Simulation summary

CsIrS2 (P-3m1, no. 164)
functional: HSE06
conduction-band effective mass: 0.59 m_e